Calculated properties

Pd3Be (space group Cmcm) | GGA-PBEsol (remark: not checked against measurements) | Fermi surface area summed over both spins 25.8 Å⁻² | mean Fermi velocity 6.24 ×10⁵ m/s | density of states at the Fermi level 0.352 states/(eV atom)
clean AlN(10-10) surface, ordered monolayer of the alcohol C8H18O (R-OH → RO* + H*, R = octyl, H* on a surface anion) | r2SCAN+rVV10 on rev-vdW-DF2 geometries (remark: this kind of calculation missed its lab check) | packing density with the lowest energy per molecule (out of 2.59, 3.24 and 4.32) 2.59 molecules/nm²
the gas-phase ion-pair formation e⁻ + AlBr3(py) → AlBr2(py)⁺ + Br⁻ + e⁻, py: pyridine | CCSD(T)//ωB97X-D3(BJ) (remark: not checked against measurements) | thermochemical threshold energy at 0 K 6.78 eV
gaseous WF5(NHtBu), name: (tert-butylamido)pentafluorotungsten | binary-encounter-Bethe (BEB) theory on G0W0 levels//ωB97X-D3(BJ) (remark: not checked against measurements) | peak total electron-impact ionization cross section 22.7 Å² | electron energy at the peak of the ionization cross section 94 eV
α-Al₂O₃(0001), initially bare, with O replaced by 2 F at 0.7 per nm², recoil ejection of AlF from the surface, centre-of-mass kick of 15.34 eV on AlF along the outward normal, anchored by 2 Al-O and 1 Al-F bonds, Al lying 1.63 Å under the highest atom, 1.37 nm² cell, 0 K, one trajectory | r2SCAN molecular dynamics | kinetic energy of the AlF along the normal (at 6.76 fs) 13.27 eV | kinetic energy of the AlF along the normal (at 13.87 fs) 9.30 eV | kinetic energy of the AlF along the normal (at 23.78 fs) 4.82 eV | kinetic energy of the AlF along the normal (at 35.99 fs) 2.88 eV | kinetic energy of the AlF along the normal (at 52.59 fs) 1.45 eV | kinetic energy of the AlF along the normal (at 74.12 fs) 1.11 eV
RhCl(CO)₂* → Rh(CO)₂* + Cl* on Rh(111) precovered with 5.0 C₂H₅/nm², supercell area of 1.01 nm² | harmonic transition-state theory on rev-vdW-DF2 (remark: this method missed its lab check on clean surfaces' barriers; may be too fast, as any rise to the separated fragments isn't counted) | log10 of the reaction probability per collision from the gas (300 °C, if the layer doesn't block it) 0.0
amorphous InZnO_x (In/Zn = 1/1), O atom (bonded to 2 In and 2 Zn at 1.93 to 2.27 Å), pristine, quenched model 7 | LAK on r2SCAN geometries (remark: such values missed their lab check; a learned potential made the glass) | quadrupole coupling C_Q of ¹⁷O 2.43 MHz
amorphous InGaO_x (In/Ga = 2/1), O atom (neighbours Ga at 1.87 Å (which has 5 O), In at 2.19 Å (5 O), In at 2.19 Å (6 O)), pristine structure from quench run 3, 1 eV line broadening, absolute energy scale set by the measured peak of ZnO | LAK with a full core hole on r2SCAN geometries (remark: such values missed their lab check; a learned potential made the glass) | onset of the O K-edge absorption (where the cross-section reaches 0.25 Mb) 531.60 eV | centroid of the O K-edge absorption (over 528 to 548 eV) 538.21 eV | peak energy of the O K-edge absorption (1st of 3 peaks) 533.3 eV | peak energy of the O K-edge absorption (2nd of 3 peaks) 536.0 eV | peak energy of the O K-edge absorption (3rd of 3 peaks) 537.4 eV
amorphous InGaO_x (In/Ga = 1/5), O atom (bonded to 2 Ga; 3.86 Å from the defect) at interstitial H (charge +1; as a hydroxyl; nearest metals Ga at 2.5 Å, Ga at 2.6 Å, In at 2.7 Å, Ga at 3.2 Å and Ga at 3.4 Å) | r²SCAN (remark: not checked against measurements; a learned potential made the glass; includes a lasting rearrangement of the glass; without the cell's charged background, about 0.2 eV higher per unit of positive charge; with the core hole its sign may differ) | initial-state O 1s binding-energy shift (relative to its element's mean in the defect-free film) -0.73 eV | initial-state O 1s binding-energy shift (relative to the same atom without the defect) -0.25 eV
thermal ALD of Ni on Ni(111) using Ni(CH2CHCH2)Cp followed by O₃ and then H₂, doses: 10 Pa for 2 s then 100 Pa for 10 s then 100 Pa for 10 s, with 5 s purges | a mean-field microkinetic model on RPBE//rev-vdW-DF2 (worse than guessing on published processes) (remark: this model missed its lab check; the model has no sink for the precursor's carbon, so any that stays limits growth; no growth of Ni; that may be false, as this functional puts deposition too far uphill) | net Ni growth per cycle (100 °C) 0.00 atoms/nm² | net Ni growth per cycle (200 °C) 0.00 atoms/nm² | net Ni growth per cycle (300 °C) 0.00 atoms/nm² | net Ni growth per cycle (400 °C) 0.00 atoms/nm²
solid Ni(C9H21Si2)2 (C9H21Si2 has SMILES C[Si](C)(C)C=C[CH-][Si](C)(C)C), molecular crystal, space group P21/c, 4 formula units per primitive cell, an ordered model of a disordered crystal | rev-vdW-DF2 | mean Ni-C bond length 2.009 Å | shortest intermolecular C-H contact 2.70 Å | shortest intermolecular H-H contact 2.18 Å | shortest intermolecular C-C contact 3.48 Å
pristine (110) facet of Ta, ordered monolayer of the carboxylic acid C13H23F3O2 (R-COOH → RCOO* + ½ H2, R = 12,12,12-trifluorododecyl), 3.72 × 10¹⁴ molecules/cm², 2 per cell | r2SCAN+rVV10 on rev-vdW-DF2 geometries (remark: not checked against measurements; a carboxylate has bent over, and binds through its carbon too) | reaction energy per molecule (from the uncoated surface and the gas, negative if favourable) -4.90 eV